Computed values

With r²SCAN+rVV10, we obtain for the reaction SiPh(OMe)3 → SiPh(OMe)2* + OMe* (SiPh(OMe)3 = trimethoxy(phenyl)silane) on a-HfO2 with an OH site density of 6.7 sites/nm² (slab cell with a surface area of 1.19 nm²) (remark: one patch of a glass that a learned potential made; other bonds change too) a Bader charge of the reacting Hf atom at the transition state of 2.72 e and a Bader charge of the reacting Si atom at the transition state of 3.24 e.